Computed values

ordered In0.25Ga0.75 (#63) was studied in r2SCAN+rVV10, where its magnetic moment per atom equals 0.0 μB/atom.